Simulation summary

With RPBE at r²SCAN's lattice, we obtain for the H-O pair (H_i–O_i) in HfO2 (space group Pca21) (charge state -3, C1 symmetry) a minimum H-Hf bond distance at the defect in the 96-site cell with one k-point of 1.919 Å and an O–Hf separation averaged over 3 neighbours of the defect's oxygen atom (96-site supercell, single-k-point sampling) of 2.073 Å.